Computed values

Na2Mo3Te4 (space group P-1); r2SCAN; theoretical band gap: 0.8 eV